Relaxed structures from a DFT study of these cases:
- a regular Si-Si bond with added 2 F near the interface of SiO2 on relaxed Si0.5Ge0.5(001)
- a regular Si-Si bond near the interface of SiO2 on relaxed Si0.5Ge0.5(001)

They can include metastable forms and reference structures, such as a clean host or a free molecule. Learned potentials proposed many of the starting structures, and made any amorphous part.

A periodic cell (F2Ge47H4O72Si89), relaxed in r2SCAN:
214
Lattice="11.1006 0 0 0 11.1006 0 0.0499 0.6202 30.3851" pbc="T T T"
O 10.4 5.52 0.067
O 11.046 0.427 0.358
O 5.295 9.145 0.414
O 3.537 10.984 0.44
Ge 6.64 1.127 0.5
F 5.325 5.745 0.523
Ge 1.622 7.308 0.456
F 8.567 8.078 0.63
Si 4.278 4.5 0.664
Si 9.97 10.346 0.735
Si 7.44 6.928 0.769
Si 1.045 1.527 0.854
Si 9.561 4.432 0.935
Si 5.819 8.319 1.744
Si 2.753 0.33 1.846
Ge 5.594 2.894 1.865
Si 2.66 5.689 1.909
Ge 0.109 8.615 1.897
Si 8.243 0.153 2.013
Ge 10.986 3.029 2.146
Si 8.342 5.637 2.419
Ge 4.184 7.135 3.167
Ge 4.149 1.588 3.324
Si 6.968 9.769 3.308
Si 1.54 9.91 3.291
Ge 9.57 1.566 3.449
Si 1.382 4.376 3.408
Ge 9.823 7.212 3.419
Si 6.886 4.205 3.476
Ge 0.03 0.133 4.689
Ge 5.556 0.099 4.679
Si 2.788 2.991 4.73
Ge 5.483 5.694 4.708
Si 2.858 8.524 4.669
Ge 0.041 5.747 4.824
Si 8.372 8.54 4.763
Si 8.285 2.948 4.875
Ge 1.424 1.56 6.101
Si 4.119 4.345 6.147
Ge 1.5 7.15 6.137
Ge 6.985 7.083 6.087
Si 4.16 9.873 6.104
Si 9.728 9.895 6.136
Ge 6.943 1.491 6.168
Si 9.695 4.35 6.163
Ge 0.024 2.973 7.512
Ge 5.547 2.964 7.518
Si 2.788 5.703 7.539
Si 8.321 5.692 7.525
Ge 0.042 8.537 7.523
Ge 5.582 8.523 7.487
Si 2.787 11.231 7.488
Si 8.357 11.226 7.53
Ge 4.131 1.546 8.901
Ge 9.715 1.548 8.904
Si 1.423 4.335 8.907
Si 6.978 4.319 8.911
Ge 4.17 7.111 8.896
Ge 9.696 7.106 8.896
Si 1.446 9.891 8.92
Si 6.986 9.876 8.897
Si 2.788 2.977 10.282
Si 8.358 2.959 10.282
Ge 5.563 5.688 10.289
Ge 11.096 5.67 10.29
Si 2.806 8.51 10.291
Si 8.324 8.518 10.276
Ge 0.035 11.249 10.314
Ge 5.58 11.247 10.289
Si 9.685 9.869 11.647
Ge 1.452 1.591 11.708
Ge 7.005 1.574 11.695
Si 4.145 4.332 11.671
Si 9.698 4.302 11.69
Ge 1.435 7.069 11.668
Ge 6.97 7.107 11.681
Si 4.175 9.874 11.666
Si 8.319 5.667 13.036
Ge 11.07 8.474 12.999
Si 2.847 11.256 13.037
Ge 0.031 2.998 13.122
Ge 5.599 3.041 13.064
Si 2.771 5.637 13.087
Ge 5.541 8.503 13.09
Si 8.368 11.233 13.064
Si 1.393 9.875 14.276
Ge 4.256 1.573 14.429
Ge 9.709 6.994 14.423
Si 7.026 9.838 14.425
Ge 9.706 1.567 14.48
Si 6.942 4.444 14.513
Ge 4.077 7.08 14.472
Si 1.452 4.312 14.575
Si 2.626 8.51 15.732
Si 8.321 3.03 15.806
Si 8.38 8.451 15.779
Ge 0.081 11.205 15.782
Ge 5.709 11.235 15.819
Si 2.821 2.854 15.901
Ge 0.054 5.732 15.977
Ge 5.521 5.832 15.968
Ge 3.748 10.241 16.874
Si 2.009 0.834 16.986
Si 10.191 9.389 16.955
Si 0.839 7.745 17.104
Si 7.133 1.555 17.153
Si 4.224 4.248 17.239
Ge 9.82 4.144 17.334
Si 6.956 7.309 17.293
H 10.812 3.071 17.805
O 8.371 0.9 18.045
O 7.641 6.182 18.239
H 3.943 9.854 18.334
Si 5.493 2.623 18.413
O 3.29 5.074 18.358
O 6.388 8.441 18.354
O 9.784 9.809 18.501
O 1.831 0.732 18.649
O 4.338 1.53 18.836
O 1.061 7.649 18.755
Si 8.808 5.444 19.075
Si 8.911 10.988 19.182
O 0.885 5.173 19.513
Si 2.896 1.538 19.57
O 2.247 2.998 19.617
Si 2.375 4.579 19.605
O 9.841 6.589 19.607
O 6.15 3.135 19.804
Si 0.341 6.666 19.825
Si 6.556 9.097 19.829
O 7.585 10.338 19.855
O 9.865 0.669 20.251
O 8.115 4.762 20.381
O 5.108 9.625 20.362
Si 6.665 4.222 20.864
O 5.571 5.412 20.926
O 7.076 7.997 20.922
O 2.985 5.002 21.03
O 3.144 1.025 21.066
O 3.884 7.428 21.111
O 0.69 7.08 21.341
Si 4.186 5.911 21.575
Si 4.305 8.913 21.587
Si 10.393 11.382 21.74
O 9.902 9.852 21.92
O 2.994 9.724 22.036
O 0.887 11.405 22.054
Si 2.487 11.253 22.246
O 6.787 3.475 22.277
Si 6.828 7.995 22.53
O 9.677 1.252 22.803
O 5.395 8.733 22.799
Si 0.524 6.86 22.929
O 6.827 6.491 23.102
O 4.181 5.79 23.188
O 11.018 5.422 23.334
O 7.989 8.759 23.319
Si 9.548 9.114 23.304
O 10.558 7.901 23.513
O 3.039 0.63 23.689
O 1.94 7.054 23.673
Si 6.471 3.047 23.796
O 5.044 2.316 23.933
O 9.569 3.498 24.046
Si 9.154 1.965 24.148
O 7.544 1.925 24.244
Si 3.181 6.292 24.363
Si 10.027 4.945 24.52
O 9.758 10.093 24.529
Si 7.135 5.914 24.589
O 6.556 4.401 24.698
O 8.74 5.899 24.74
Si 3.996 1.398 24.75
O 2.711 4.994 25.189
O 3.918 7.336 25.345
O 9.756 1.331 25.512
O 3.062 2.409 25.591
O 6.486 6.906 25.701
Si 10.21 10.909 25.802
O 4.741 11.505 25.813
O 10.787 4.872 25.935
O 0.717 10.845 25.98
Si 3.124 3.868 26.262
Si 5.14 7.521 26.39
O 5.248 9.09 26.783
O 4.58 4.177 26.904
O 9.525 10.236 27.102
Si 4.527 10.514 27.096
O 2.934 10.311 27.255
Si 1.484 10.963 27.402
O 2.11 3.894 27.496
Si 10.525 4.952 27.521
O 4.857 6.663 27.742
O 1.442 1.399 27.853
O 8.997 5.396 27.851
O 0.446 6.078 28.107
O 10.812 3.494 28.201
Si 5.02 5.1 28.157
Si 1.216 2.897 28.377
O 6.555 4.731 28.485
Si 10.182 9.75 28.499
O 0.672 10.101 28.498
O 5.028 11.122 28.532
O 10.137 8.161 28.749
Si 7.914 5.374 29.059
Si 0.089 7.063 29.347
O 4.1 4.777 29.465
H 7.385 2.276 29.64
O 9.432 10.59 29.64
O 7.57 6.851 29.658
O 1.667 2.941 29.924
O 8.518 4.428 30.249
Si 5.041 11.232 30.173
H 2.786 8.849 30.351

A periodic cell (F2Ge47H4O72Si89, charge +1, net moment 1 μB), relaxed in r2SCAN:
214
Lattice="11.1006 0 0 0 11.1006 0 0.0499 0.6202 30.3851" pbc="T T T"
O 10.398 5.514 0.056
O 11.041 0.414 0.362
Ge 1.61 7.3 0.424
O 5.287 9.13 0.407
O 3.526 10.969 0.436
Ge 6.628 1.11 0.478
F 5.333 5.72 0.532
Si 4.268 4.488 0.645
F 8.546 8.075 0.62
Si 7.434 6.913 0.747
Si 9.958 10.335 0.716
Si 1.032 1.524 0.84
Si 9.551 4.424 0.905
Si 5.806 8.308 1.737
Si 2.746 0.318 1.839
Ge 5.582 2.877 1.85
Si 2.647 5.684 1.888
Ge 0.097 8.597 1.879
Si 8.23 0.146 2
Ge 10.966 3.024 2.144
Si 8.336 5.625 2.409
Ge 4.168 7.121 3.149
Ge 4.141 1.578 3.311
Si 6.961 9.758 3.292
Si 1.523 9.897 3.269
Ge 9.556 1.554 3.435
Si 1.373 4.369 3.387
Ge 9.813 7.2 3.401
Si 6.876 4.19 3.451
Ge 0.023 0.12 4.682
Si 2.778 2.981 4.72
Ge 5.474 5.688 4.696
Si 2.848 8.512 4.66
Ge 5.547 11.188 4.673
Ge 0.032 5.734 4.819
Si 8.36 8.531 4.758
Si 8.27 2.938 4.871
Ge 1.415 1.55 6.087
Si 4.111 4.335 6.128
Si 9.683 4.339 6.148
Ge 1.489 7.141 6.123
Ge 6.973 7.072 6.074
Si 4.149 9.861 6.089
Si 9.718 9.885 6.123
Ge 6.93 1.478 6.157
Ge 0.013 2.96 7.509
Ge 5.532 2.955 7.517
Si 2.781 5.694 7.534
Si 8.31 5.683 7.522
Ge 0.03 8.527 7.522
Ge 5.57 8.51 7.485
Si 2.778 11.222 7.485
Si 8.347 11.214 7.528
Ge 4.121 1.534 8.895
Ge 9.704 1.537 8.897
Si 1.415 4.324 8.894
Si 6.967 4.308 8.901
Ge 4.159 7.1 8.889
Ge 9.686 7.096 8.888
Si 1.437 9.881 8.91
Si 6.974 9.864 8.888
Si 8.347 2.948 10.282
Si 2.776 2.966 10.283
Ge 5.553 5.677 10.292
Ge 11.088 5.66 10.289
Si 2.795 8.499 10.293
Si 8.313 8.507 10.277
Ge 0.026 11.238 10.314
Ge 5.572 11.236 10.291
Si 9.675 9.858 11.642
Ge 1.441 1.579 11.705
Ge 6.995 1.564 11.693
Si 4.134 4.321 11.667
Si 9.689 4.292 11.684
Ge 1.426 7.057 11.665
Ge 6.96 7.098 11.678
Si 4.165 9.863 11.662
Si 8.31 5.657 13.036
Ge 11.059 8.462 13.001
Si 2.838 11.246 13.037
Ge 5.588 3.03 13.067
Ge 11.119 2.987 13.124
Si 2.761 5.626 13.089
Ge 5.529 8.492 13.093
Si 8.36 11.223 13.065
Si 1.385 9.864 14.273
Ge 4.245 1.56 14.429
Ge 9.699 6.981 14.423
Si 7.017 9.827 14.422
Ge 9.696 1.555 14.482
Si 6.933 4.435 14.512
Ge 4.067 7.068 14.472
Si 1.441 4.301 14.575
Si 2.616 8.5 15.731
Si 8.313 3.022 15.807
Si 8.369 8.439 15.777
Ge 0.072 11.191 15.781
Ge 5.699 11.223 15.818
Si 2.811 2.842 15.899
Ge 0.042 5.719 15.979
Ge 5.511 5.821 15.968
Ge 3.74 10.23 16.874
Si 2 0.822 16.985
Si 10.179 9.376 16.954
Si 0.829 7.735 17.102
Si 7.123 1.545 17.151
Si 4.213 4.237 17.238
Ge 9.811 4.132 17.341
Si 6.945 7.299 17.293
H 10.804 3.055 17.798
O 8.366 0.886 18.028
O 7.632 6.167 18.227
O 3.275 5.069 18.345
O 6.377 8.432 18.347
H 3.938 9.84 18.331
Si 5.482 2.611 18.414
O 9.769 9.795 18.495
O 1.821 0.719 18.643
O 1.052 7.641 18.748
O 4.326 1.52 18.831
Si 8.797 5.438 19.077
Si 8.898 10.978 19.176
O 0.872 5.166 19.499
Si 2.883 1.531 19.567
O 2.234 2.991 19.595
Si 2.361 4.571 19.595
O 9.831 6.585 19.595
O 6.147 3.127 19.796
Si 0.331 6.659 19.82
Si 6.541 9.091 19.825
O 7.567 10.335 19.841
O 9.854 0.66 20.239
O 8.104 4.757 20.381
O 5.091 9.617 20.351
Si 6.652 4.216 20.862
O 5.557 5.404 20.913
O 7.065 7.993 20.915
O 2.973 4.992 21.018
O 3.128 1.022 21.063
O 3.868 7.42 21.099
O 0.681 7.072 21.332
Si 4.172 5.903 21.565
Si 4.289 8.904 21.578
Si 10.378 11.371 21.731
O 9.888 9.839 21.905
O 2.977 9.717 22.023
O 0.87 11.398 22.047
Si 2.47 11.244 22.239
O 6.768 3.468 22.272
Si 6.814 7.991 22.524
O 9.652 1.236 22.79
O 5.379 8.726 22.789
Si 0.512 6.851 22.921
O 6.815 6.485 23.093
O 4.167 5.781 23.177
O 11.009 5.41 23.321
O 7.974 8.757 23.314
Si 9.535 9.104 23.292
O 10.539 7.886 23.5
O 3.023 0.618 23.683
O 1.926 7.049 23.667
Si 6.453 3.041 23.792
O 5.023 2.315 23.93
O 9.549 3.487 24.022
Si 9.133 1.955 24.133
O 7.524 1.917 24.238
Si 3.168 6.284 24.352
Si 10.013 4.931 24.5
O 9.759 10.084 24.514
Si 7.125 5.906 24.579
Si 3.978 1.389 24.74
O 6.541 4.396 24.692
O 8.731 5.888 24.731
O 2.697 4.986 25.18
O 3.907 7.325 25.336
O 9.74 1.326 25.498
O 3.039 2.395 25.587
O 6.479 6.898 25.694
Si 10.2 10.907 25.785
O 4.724 11.498 25.805
O 10.774 4.846 25.917
O 0.705 10.85 25.976
Si 3.108 3.857 26.247
Si 5.131 7.512 26.376
O 5.237 9.081 26.776
O 4.565 4.162 26.891
O 9.512 10.232 27.087
Si 4.513 10.502 27.08
O 2.921 10.299 27.255
Si 1.473 10.956 27.396
O 2.099 3.888 27.489
Si 10.512 4.936 27.497
O 4.85 6.655 27.731
O 8.985 5.384 27.834
O 1.437 1.387 27.867
Si 5.007 5.091 28.136
O 0.428 6.068 28.085
O 10.8 3.486 28.198
Si 1.206 2.891 28.366
O 6.538 4.715 28.477
Si 10.168 9.743 28.478
O 0.657 10.089 28.49
O 5.015 11.108 28.522
O 10.116 8.154 28.741
Si 7.9 5.359 29.034
Si 0.072 7.055 29.319
O 4.089 4.774 29.451
H 7.377 2.269 29.625
O 7.564 6.837 29.643
O 9.42 10.582 29.627
O 1.652 2.945 29.921
O 8.506 4.419 30.232
Si 5.026 11.215 30.155
H 2.775 8.85 30.34

A periodic cell (F2Ge47H4O72Si89, charge +2), relaxed in r2SCAN:
214
Lattice="11.1006 0 0 0 11.1006 0 0.0499 0.6202 30.3851" pbc="T T T"
O 10.419 5.517 0.058
O 11.056 0.42 0.377
Ge 1.62 7.304 0.407
O 5.299 9.131 0.416
O 3.536 10.97 0.447
Ge 6.637 1.11 0.473
Si 4.28 4.492 0.643
F 5.36 5.711 0.556
F 8.545 8.088 0.622
Si 7.448 6.912 0.74
Si 9.969 10.342 0.708
Si 1.042 1.537 0.847
Si 9.564 4.429 0.893
Si 5.815 8.31 1.745
Si 2.76 0.319 1.847
Ge 5.593 2.875 1.851
Si 2.655 5.693 1.884
Ge 0.107 8.595 1.874
Si 8.239 0.152 2.002
Ge 10.966 3.033 2.161
Si 8.352 5.629 2.413
Ge 4.173 7.123 3.148
Ge 4.155 1.584 3.314
Si 6.976 9.762 3.292
Si 1.528 9.897 3.264
Ge 9.561 1.556 3.438
Si 6.889 4.192 3.443
Si 1.384 4.377 3.384
Ge 9.825 7.205 3.398
Ge 0.036 0.121 4.69
Si 2.789 2.987 4.727
Ge 5.486 5.697 4.698
Si 2.858 8.516 4.667
Ge 5.559 11.191 4.682
Ge 0.043 5.739 4.827
Si 8.37 8.537 4.766
Si 8.276 2.943 4.881
Ge 1.426 1.555 6.088
Si 4.125 4.341 6.127
Si 9.693 4.344 6.149
Ge 1.499 7.147 6.125
Ge 6.983 7.076 6.076
Si 4.159 9.865 6.09
Si 9.73 9.89 6.126
Ge 6.938 1.482 6.162
Ge 0.023 2.964 7.519
Ge 5.538 2.962 7.53
Si 2.795 5.7 7.544
Si 8.32 5.69 7.533
Ge 0.04 8.532 7.535
Ge 5.579 8.514 7.498
Si 2.791 11.229 7.497
Si 8.357 11.219 7.541
Ge 4.133 1.537 8.904
Ge 9.714 1.543 8.904
Si 1.428 4.328 8.897
Si 6.978 4.313 8.906
Ge 4.17 7.104 8.897
Ge 9.698 7.1 8.895
Si 1.45 9.886 8.915
Si 6.984 9.868 8.894
Si 2.786 2.97 10.3
Si 8.357 2.953 10.298
Ge 5.565 5.683 10.311
Ge 11.102 5.665 10.304
Si 2.805 8.505 10.31
Si 8.323 8.511 10.293
Ge 0.038 11.244 10.329
Ge 5.584 11.24 10.309
Ge 1.451 1.582 11.716
Ge 7.007 1.568 11.706
Si 4.146 4.324 11.679
Si 9.702 4.296 11.694
Ge 1.439 7.06 11.677
Ge 6.973 7.103 11.691
Si 4.177 9.865 11.673
Si 9.689 9.863 11.651
Ge 11.069 8.465 13.022
Ge 0.029 2.99 13.143
Ge 5.599 3.033 13.088
Si 2.773 5.63 13.11
Si 8.325 5.662 13.053
Ge 5.539 8.496 13.113
Si 2.85 11.25 13.054
Si 8.374 11.227 13.083
Si 1.399 9.867 14.287
Ge 4.256 1.561 14.444
Ge 9.712 6.983 14.44
Si 7.032 9.83 14.435
Ge 9.71 1.556 14.5
Si 6.948 4.441 14.527
Ge 4.079 7.071 14.49
Si 1.452 4.304 14.591
Si 2.629 8.504 15.75
Si 8.328 3.029 15.825
Si 8.38 8.441 15.794
Ge 0.086 11.191 15.8
Ge 5.712 11.226 15.835
Si 2.824 2.843 15.915
Ge 0.052 5.72 16.002
Ge 5.526 5.824 15.987
Ge 3.756 10.232 16.894
Si 2.016 0.823 17.005
Si 10.19 9.377 16.972
Si 0.842 7.739 17.12
Si 7.139 1.548 17.166
Si 4.225 4.241 17.251
Si 6.956 7.305 17.316
Ge 9.825 4.133 17.367
H 10.819 3.052 17.81
O 8.387 0.887 18.028
O 7.649 6.167 18.236
O 3.287 5.08 18.346
H 3.957 9.84 18.349
Si 5.494 2.613 18.431
O 6.39 8.437 18.364
O 9.774 9.794 18.507
O 1.837 0.721 18.658
O 4.341 1.519 18.845
O 1.068 7.648 18.762
Si 8.809 5.446 19.1
Si 8.909 10.983 19.188
O 0.885 5.171 19.496
Si 2.897 1.537 19.583
O 2.253 2.999 19.584
Si 2.375 4.58 19.599
O 9.847 6.594 19.603
O 6.164 3.144 19.8
Si 0.347 6.662 19.833
Si 6.549 9.103 19.843
O 7.569 10.352 19.843
O 9.867 0.665 20.244
O 8.116 4.768 20.401
O 5.096 9.625 20.361
Si 6.66 4.229 20.877
O 5.569 5.419 20.92
O 7.081 8.013 20.934
O 2.988 4.998 21.02
O 3.134 1.038 21.081
O 3.875 7.43 21.11
O 0.704 7.064 21.344
Si 4.182 5.914 21.573
Si 4.294 8.914 21.591
Si 10.383 11.37 21.739
O 9.902 9.834 21.902
O 2.98 9.727 22.029
O 0.873 11.411 22.059
O 6.763 3.475 22.283
Si 2.472 11.254 22.253
Si 6.825 8.013 22.543
O 9.636 1.224 22.792
O 5.385 8.739 22.802
Si 0.521 6.844 22.932
O 6.831 6.504 23.107
O 4.173 5.788 23.184
O 11.032 5.397 23.33
O 7.98 8.787 23.333
Si 9.55 9.104 23.293
O 10.525 7.863 23.491
O 3.025 0.623 23.697
O 1.93 7.057 23.685
Si 6.449 3.051 23.805
O 5.015 2.335 23.948
O 9.546 3.483 24.009
Si 9.124 1.954 24.131
O 7.516 1.921 24.247
Si 3.176 6.29 24.361
Si 10.022 4.919 24.498
O 9.823 10.078 24.51
Si 7.142 5.914 24.588
O 6.548 4.408 24.701
O 8.748 5.884 24.741
Si 3.977 1.397 24.753
O 2.704 4.99 25.188
O 3.922 7.326 25.346
O 9.733 1.326 25.497
O 3.034 2.394 25.607
O 6.5 6.905 25.709
Si 10.219 10.917 25.784
O 4.728 11.505 25.814
O 10.78 4.814 25.918
O 0.723 10.891 25.997
Si 3.112 3.861 26.253
Si 5.148 7.518 26.38
O 5.25 9.085 26.785
O 4.573 4.164 26.895
O 9.527 10.231 27.081
Si 4.522 10.505 27.083
O 2.933 10.299 27.275
Si 1.491 10.968 27.416
O 2.11 3.9 27.503
Si 10.522 4.925 27.494
O 4.866 6.66 27.74
O 8.995 5.377 27.835
O 1.47 1.39 27.92
Si 5.015 5.096 28.133
O 0.43 6.071 28.074
O 10.815 3.487 28.219
Si 1.225 2.901 28.383
O 6.543 4.711 28.488
Si 10.177 9.748 28.471
O 0.666 10.091 28.499
O 5.027 11.111 28.529
O 10.118 8.16 28.75
Si 7.908 5.356 29.028
Si 0.078 7.057 29.305
O 4.099 4.785 29.455
H 7.389 2.275 29.626
O 7.579 6.835 29.644
O 9.431 10.591 29.624
O 1.664 2.972 29.945
O 8.515 4.421 30.235
Si 5.034 11.213 30.155
H 2.787 8.86 30.342

A periodic cell (F2Ge47H4O72Si89, charge +2), relaxed in r2SCAN:
214
Lattice="11.1006 0 0 0 11.1006 0 0.0499 0.6202 30.3851" pbc="T T T"
H 2.724 8.281 0.042
O 10.375 5.594 0.156
O 5.334 9.093 0.417
Ge 6.64 1.073 0.498
F 2.996 2.963 0.516
Ge 1.658 7.288 0.489
O 3.542 10.902 0.466
F 8.449 8.009 0.612
O 10.943 0.238 0.669
Si 0.956 1.394 0.749
Si 4.03 4.181 0.703
Si 7.386 6.823 0.828
Si 9.857 10.159 0.834
Si 9.584 4.405 0.916
Si 2.729 0.301 1.82
Si 5.76 8.262 1.772
Ge 5.678 2.897 1.889
Si 2.737 5.715 1.953
Ge 0.09 8.494 1.962
Si 8.176 0.088 2.073
Ge 11.027 2.991 2.101
Si 8.361 5.56 2.463
Ge 4.179 7.123 3.232
Ge 4.155 1.568 3.288
Si 6.929 9.699 3.345
Si 1.515 9.878 3.279
Ge 9.581 1.538 3.412
Si 1.408 4.347 3.38
Si 6.909 4.159 3.522
Ge 9.814 7.134 3.465
Ge 0.027 0.102 4.699
Si 2.796 2.953 4.732
Ge 5.496 5.672 4.749
Si 2.835 8.512 4.708
Ge 5.518 11.161 4.7
Si 8.358 8.493 4.804
Si 8.308 2.89 4.909
Ge 0.053 5.669 4.858
Ge 1.422 1.531 6.099
Si 4.115 4.311 6.148
Ge 6.982 7.049 6.127
Ge 1.489 7.114 6.144
Si 4.138 9.85 6.132
Si 9.723 9.87 6.139
Ge 6.935 1.441 6.168
Si 9.699 4.3 6.189
Ge 5.543 2.933 7.54
Ge 0.032 8.508 7.548
Ge 5.569 8.495 7.526
Si 2.776 11.215 7.526
Ge 0.032 2.93 7.55
Si 2.791 5.676 7.567
Si 8.325 5.659 7.564
Si 8.351 11.189 7.56
Ge 4.127 1.524 8.922
Ge 9.706 1.519 8.923
Si 1.422 4.31 8.922
Si 6.971 4.289 8.926
Ge 4.16 7.086 8.919
Ge 9.693 7.084 8.917
Si 6.976 9.85 8.918
Si 1.436 9.867 8.934
Si 8.354 2.936 10.317
Si 2.785 2.957 10.32
Ge 5.56 5.663 10.327
Ge 11.097 5.652 10.325
Si 2.797 8.491 10.327
Si 8.317 8.495 10.314
Ge 0.028 11.225 10.35
Ge 5.578 11.228 10.327
Ge 1.441 1.574 11.73
Ge 6.996 1.562 11.721
Si 4.136 4.315 11.699
Si 9.693 4.287 11.713
Ge 1.43 7.052 11.691
Ge 6.962 7.089 11.706
Si 4.165 9.859 11.688
Si 9.675 9.854 11.671
Ge 11.064 8.461 13.033
Ge 5.592 3.026 13.105
Si 2.762 5.625 13.124
Si 8.313 5.653 13.072
Ge 5.531 8.489 13.122
Si 2.842 11.249 13.07
Si 8.364 11.228 13.098
Ge 0.025 2.985 13.162
Si 1.384 9.873 14.296
Ge 9.706 6.983 14.444
Si 7.017 9.834 14.439
Ge 4.245 1.563 14.465
Ge 9.697 1.561 14.517
Si 6.93 4.435 14.546
Ge 4.062 7.074 14.495
Si 1.446 4.303 14.612
Si 8.315 3.032 15.846
Si 2.617 8.513 15.752
Si 8.38 8.455 15.783
Ge 0.076 11.201 15.813
Ge 5.698 11.222 15.849
Si 2.824 2.854 15.944
Ge 0.04 5.724 16.011
Ge 5.501 5.825 15.994
Ge 3.734 10.241 16.903
Si 2.003 0.836 17.022
Si 10.175 9.392 16.986
Si 0.827 7.752 17.111
Si 7.119 1.547 17.178
Si 4.211 4.263 17.3
Si 6.932 7.33 17.271
Ge 9.797 4.161 17.386
H 10.785 3.084 17.855
O 8.354 0.891 18.062
O 7.622 6.223 18.227
O 6.338 8.495 18.269
O 3.245 5.08 18.386
H 3.922 9.852 18.359
Si 5.496 2.627 18.458
O 9.769 9.814 18.523
O 1.822 0.734 18.675
O 1.066 7.67 18.748
O 4.311 1.567 18.861
Si 8.781 5.509 19.095
Si 8.885 10.985 19.217
O 0.831 5.21 19.524
Si 2.87 1.562 19.604
O 2.19 3.011 19.626
Si 2.312 4.594 19.633
O 9.821 6.659 19.593
O 6.246 3.076 19.82
Si 0.321 6.719 19.832
Si 6.497 9.096 19.774
O 7.549 10.318 19.855
O 9.829 0.677 20.282
O 5.05 9.61 20.316
O 8.082 4.842 20.394
O 6.992 7.923 20.792
Si 6.671 4.208 20.884
O 5.47 5.289 20.908
O 3.145 1.053 21.092
O 2.891 5.023 21.064
O 3.886 7.403 21.153
O 0.676 7.196 21.323
Si 4.139 5.871 21.607
Si 4.294 8.909 21.583
Si 10.394 11.412 21.77
O 9.896 9.89 21.963
O 3.007 9.743 22.06
O 0.893 11.415 22.05
O 6.894 3.485 22.295
Si 2.489 11.27 22.27
Si 6.797 7.91 22.404
O 5.435 8.744 22.746
O 9.716 1.296 22.842
Si 0.554 6.946 22.914
O 6.717 6.402 22.963
O 11.026 5.494 23.23
O 4.132 5.72 23.218
O 8.036 8.541 23.155
Si 9.516 9.087 23.298
O 1.975 7.107 23.645
O 10.648 8 23.583
O 3.025 0.669 23.715
O 5.16 2.216 23.844
Si 6.531 3.054 23.806
Si 9.289 1.987 24.235
O 9.898 3.459 24.246
O 7.684 2.071 24.353
Si 3.184 6.344 24.378
Si 10.092 5.02 24.46
O 8.694 5.811 24.528
Si 7.093 5.901 24.462
O 9.412 10.033 24.569
Si 4.031 1.463 24.713
O 6.455 4.425 24.691
O 2.671 5.153 25.329
O 3.98 7.415 25.282
O 9.856 1.226 25.547
O 3.174 2.591 25.473
O 6.561 7.001 25.533
Si 10.112 10.755 25.787
O 4.717 11.612 25.846
O 10.811 5.298 25.878
O 0.606 10.433 25.864
Si 3.128 3.958 26.302
Si 5.245 7.621 26.262
O 5.316 9.187 26.672
O 4.531 4.286 27.031
Si 4.509 10.541 27.046
O 9.459 10.194 27.158
O 2.915 10.276 27.161
Si 1.422 10.846 27.205
O 1.27 1.346 27.313
Si 10.534 5.06 27.435
O 2.095 3.798 27.515
O 5.078 6.79 27.645
O 10.691 3.483 27.827
O 9.043 5.55 27.877
Si 1.021 2.743 28.061
Si 5.151 5.26 28.143
O 0.511 5.986 28.236
O 6.642 4.671 28.372
Si 10.196 9.744 28.515
O 0.663 10.191 28.485
O 4.97 11.077 28.534
O 10.219 8.15 28.768
Si 7.941 5.334 29.033
Si 0.126 7.041 29.394
O 1.237 2.497 29.624
O 4.4 5.277 29.584
H 7.445 2.22 29.673
O 9.416 10.505 29.696
O 7.388 6.703 29.76
O 8.597 4.385 30.197
Si 5.031 11.173 30.158
